orthorhombic Li1 V3 in #65 / hybrid DFT (HSE06) / atomic volume: 13.7 Å^3/atom
rhombohedral Hf1 Pd2 Te6 in #148 / DFT-PBEsol / atomic volume: 26.1 Å^3/atom